crystal, space group, case, method, remark, result
HfO2 on SiO2 (both amorphous), -, Hf atom (bonded to 6 O at 1.94 to 2.19 Å; 0.2 Å into the amorphous HfO2 from the interface) in a stack, r2SCAN ΔSCF on HSE06 geometries, atoms' shifts narrowly missed their lab check; one small model of the interface; the frozen core made Hf's shifts 21% too large in test molecules, ΔBE(Hf 4f) vs. the amorphous HfO2 interior mean -0.08 eV
monoclinic HfO2, #14, "C(O)–H(i), charge -1, on the O site with 4 Hf at 2.14 to 2.25 Å, atom: Hf with 6 O at 2.05 to 2.33 Å, 1 C at 2.17 Å and 1 H at 2.17 Å, 2.2 Å from the defect", PBEsol ΔSCF on r2SCAN geometries, "such values missed their lab check, which had only other elements; the frozen core may make Hf's shifts 10 to 20% too large", binding-energy shift of the Hf 4f photoemission peak from its position in the defect-free material -0.81 eV